According to r2SCAN meta-GGA, NaY12Zr2MoO24 (R-3, rhombohedral) has a K_0 of 143 GPa.
According to r2SCAN meta-GGA, the (101) surface of NdCuZn (Pnma, orthorhombic) (remark: on (101), next to Cu, Nd and Zn) has a r2SCAN N2(g) dissociative chemisorption barrier of 0.10 eV, a r2SCAN E_act for N2_ads dissociation of 0.88 eV, a r2SCAN transition-state energy for N2 dissociation of 0.10 eV and a r2SCAN dissociative adsorption energy of N2 (adjacent fragments) of -1.90 eV.
According to r2SCAN meta-GGA, BiW2O6 (C2/c) has a formation energy per atom of -1.9 eV atom⁻¹.
At the r2SCAN meta-GGA level, RbCa2Mo2ReO12 (P2/c, monoclinic) shows a formation energy per atom of -2.5 eV atom⁻¹.